DFT results

ωB97X-D3(BJ) gives the saddle point for the gas-phase GaH(CH₃)₂ + H₂ → GaH₂(CH₃) + CH₄ protonolysis reaction (on the singlet potential energy surface) a modulus of the imaginary frequency ω‡ of 1506 cm⁻¹, a length of the extra gallium-hydrogen bond connecting the two reaction partners of 1.68 Å, a Mayer bond order (MBO) of the additional Ga–H bond linking the reactants of 0.30 and a sum of Hirshfeld charges on the atoms of the first reactant of 0.02 e.